{"formula": "C10H10Cl4CuN2S", "sg": "P-1", "xc": "r2SCAN+rVV10", "distance to the next valence band of its spin [eV]": 0.26}
{"formula": "CoSnS", "sg": "Pmn2_1", "xc": "r2SCAN", "resistivity times mean free path along worst axis [×10⁻¹⁶ Ω m²]": 47.0}
{"formula": "Cs2BrF", "sg": "P4/nmm", "xc": "r2SCAN+rVV10", "mean Bader basin volume (Cs) [Å³]": 38.5, "mean Bader basin volume (Br) [Å³]": 50.6, "mean Bader basin volume (F) [Å³]": 17.0}
{"formula": "Mg2InN", "sg": "Cmcm", "xc": "HSE06", "computed band gap [eV]": 0.00}
{"formula": "CrVO3", "sg": "P1", "xc": "r2SCAN+U", "bulk modulus [GPa]": 228}
{"formula": "Y6InAl2", "sg": "Immm", "xc": "r2SCAN", "colour CIELAB (L*)": 76, "colour CIELAB (a*)": 3, "colour CIELAB (b*)": 5, "colour CIELAB (C*)": 6}
{"formula": "C2H10N2O12S4Zn3", "sg": "C2/c", "xc": "r2SCAN with spin–orbit coupling", "valence spin splitting [meV]": 0.00, "valence spin splitting coefficient α [eV Å]": 0.00, "conduction spin splitting [meV]": 0.00, "conduction spin splitting coefficient α [eV Å]": 0.00}
{"formula": "NaTl2CeBr6", "sg": "P2_1/c", "xc": "r2SCAN+U", "sizes of spin moments (with spin-orbit coupling, Ce) [μB]": 1.00, "net spin moment (with spin-orbit coupling) [μB per formula unit]": 0.99}